SiS (silicon(II) sulfide), neutral sulfur-on-silicon antisite defect in a sheet, 48-atom cell / r2SCAN meta-GGA (remark: doubtful) / work function 5.81 eV
Ir5CoAl4, (110)-cut slab, about 8 Å thick / r2SCAN meta-GGA / work function 5.05 eV
RhPd, (11-20)-cut slab, about 10 Å thick, with Au for the outermost Pd / r2SCAN meta-GGA / work function 4.98 eV
tetragonal ScZrRuIn (#99), (110) surface, 11.4 Å film / HSE06 hybrid DFT / work function 4.12 eV
Y3Co (Pnma), (001) surface, 12.3 Å film / DFT (PBEsol) / work function 3.37 eV
rhombohedral BaCaIrGa (#160), (11-20) surface, 8.6 Å film / DFT-LDA / work function 2.26 eV
tetragonal Ir2PtNiAl4 (#99), (110) surface, 4.2 Å film / HSE06 hybrid DFT / work function 4.99 eV
Sr2Cu (I4/mmm), (100) surface, 9.5 Å film / HISS / work function 2.94 eV